DFT results

PBEsol gives Sr₂Ir₂CuSi₃ (Amm2, No. 38) a DOS near EF (about ±0.4 eV) of 0.424 states/eV per atom.

PBEsol predicts that Hf4FeSi (P4/mcc) has a DOS near EF (about ±0.4 eV) of 1.080 states/eV per atom, a G_VRH of 40.84 GPa, a modulus of elasticity (Hill average) of 111.1 GPa, a C11 of 221.5 GPa, a C12 of 122.8 GPa and a C13 of 93.06 GPa.

BEEF-vdW gives Ni_Co in Co₈PdS₈ (I4/mmm, No. 139) (1 out of 16) a DOS near EF (about ±0.4 eV) of 0.542 states/eV per atom.

rev-vdW-DF2 predicts that Zr₂TaSe₅Te (Cm, No. 8) has a DOS near EF (about ±0.4 eV) of 0.400 states/eV per atom.

r2SCAN gives Alᵢ[0] in ordered Ga₃.₅Al₀.₅N₃P (P3m1, No. 156) (calculated in a cell of 48 atoms) a DOS near EF (about ±0.4 eV) of 0.068 states/eV per atom.

r²SCAN+rVV10 gives Rh_Pt in Pt₃In₂ (P6₃/mmc, No. 194) (1 out of 24) a DOS near EF (about ±0.4 eV) of 0.267 states/eV per atom.

TM gives Ge_C (site 1 of 3) in Zr₆C₅ (C2/m, No. 12) (1 out of 15) a DOS near EF (about ±0.4 eV) of 0.295 states/eV per atom.

PBEsol gives Ru_Co in CoPt₆In (Pmmm, No. 47) (1 out of 4) a DOS near EF (about ±0.4 eV) of 1.038 states/eV per atom, a spin polarization P close to the Fermi level of -10.29 % and a maximum local spin moment of 2.126 μB.

PBEsol gives a neutral S-on-Cr antisite in CuZnCr4S8 (I-4m2) (28-atom cell) a DOS near EF (about ±0.4 eV) of 0.246 states/eV per atom, a spin polarization P close to the Fermi level of 69.68 %, a total spin magnetic moment of the cell of 19.96 μB and a maximum local spin moment of 2.709 μB.

HISS predicts that a neutral Ti-on-P antisite in TiPt5P (P4/mmm) (28-atom cell) has a DOS near EF (about ±0.4 eV) of 0.367 states/eV per atom.

PBEsol predicts that ZnSn₃Te₄ (P4/mmm, No. 123) has a DOS near EF (about ±0.4 eV) of 0.244 states/eV per atom.

HSE06 predicts that V_Zn[0] (site 1 of 3) in Cu₆Zn₆In (C2/m, No. 12) (calculated in a cell of 26 atoms) has a DOS near EF (about ±0.4 eV) of 0.221 states/eV per atom.

optB86b-vdW gives D019 WIr₃ a DOS near EF (about ±0.4 eV) of 0.568 states/eV per atom.

r²SCAN+SOC predicts that Ca₂Rh₄AlSi₃ (C222, No. 21) has a DOS near EF (about ±0.4 eV) of 0.421 states/eV per atom.

LDA gives a neutral Cr vacancy in MoCr4 (I4/m) (25-atom cell) (remark: doubtful: the average over energy may be far from the value at the Fermi level itself, and can even change the other way) a DOS near EF (about ±0.4 eV) of 0.830 states/eV per atom.

LDA gives Ag_Rh in V₆RhGa (Pm-3, No. 200) (1 out of 4) a DOS near EF (about ±0.4 eV) of 1.212 states/eV per atom.

AM05 predicts that Zr₃C₂O (C2/m, No. 12) has a DOS near EF (about ±0.4 eV) of 0.273 states/eV per atom.

optB88-vdW gives V_Ru[0] (next to 7 Al, 1 P and 6 Ru) in Ru₆Al₅P (Immm, No. 71) (calculated in a cell of 24 atoms) a DOS near EF (about ±0.4 eV) of 0.511 states/eV per atom.

PBEsol gives TiVMoCo (F-43m, No. 216) a DOS near EF (about ±0.4 eV) of 0.816 states/eV per atom.

r2SCAN gives CaCu₂Al (R-3m, No. 166) a DOS near EF (about ±0.4 eV) of 0.404 states/eV per atom.

optB88-vdW gives Mo substituting for Nb in ScNbAs (P4/nmm) (1 in 8) a DOS near EF (about ±0.4 eV) of 0.648 states/eV per atom.

AM05 gives Na_Ag in FeAgCuO₄ (C2/c, No. 15) (1 out of 4) a DOS near EF (about ±0.4 eV) of 0.501 states/eV per atom, a spin polarization P close to the Fermi level of -35.75 %, a total spin magnetic moment of the cell of 7.988 μB and a maximum local spin moment of 1.942 μB.

r²SCAN-L gives Hf_Ti in TiNbCo₆ (Fm-3m, No. 225) (1 out of 4) a DOS near EF (about ±0.4 eV) of 1.132 states/eV per atom.

r²SCAN+SOC gives Zn substituting for Pd (site 2 of 3) in Zr3Pd4 (R-3) (1 in 16) a DOS near EF (about ±0.4 eV) of 0.708 states/eV per atom.